tetragonal Al2Pd [I4/mmm, No. 139] was studied in PET-OMAD-S (machine-learned potential) (remark: without LO-TO splitting), where its highest-frequency Γ mode without LO–TO splitting equals 400 cm-1. monoclinic VCa5O6 [C2/m, No. 12] (uniaxial strain ε = +1% along [010]) was studied in HSE06 (remark: not the ground state; without LO-TO splitting), where its highest-frequency Γ mode without LO–TO splitting equals 493 cm-1. CdB2PbO6 [R-3] was studied in r2SCAN, where its me* equals 0.51 m₀. Within MS1, cubic Ga2Ti6O [Fm-3m, No. 225] is found to have an atomic volume of 14.9 Å³ per atom. rhombohedral HgCd3S2Se2 [R3m, No. 160] ((10-10) plane strained biaxially by +1%) was studied in optB88-vdW (remark: doubtful: the gap is so narrow that the bands may be crossed or inverted), where its theoretical direct band gap equals 0.031 eV. trigonal GaBP2 [P3m1, No. 156] was studied in r2SCAN+D3(BJ) (remark: doubtful: it includes the strain energy of another functional's geometry), where its formation energy from the elements equals -0.20 eV per atom. Within r2SCAN, SrCaNI [P-3m1] (-1% biaxial strain in the (0001) plane) is found to have a lowest zone-center optical phonon frequency (negative if imaginary) of 49.39 cm-1, a mean clamped-ion dielectric constant of 5.130, a zero-frequency electronic refractive index (directional average) of 2.265 and a double refraction (ne − no) of 0.010. Within r2SCAN, cubic AlW [Fd-3m, No. 227] is found to have a DOS near EF (about ±0.2 eV) of 0.191 states/eV per atom, a mean magnitude of the group velocity on the Fermi surface of 4.499 10⁵ m/s, an orientationally averaged unscreened plasma frequency of 2.921 eV and a ρ0λ averaged over transport directions of 33.93 10⁻¹⁶ Ω m².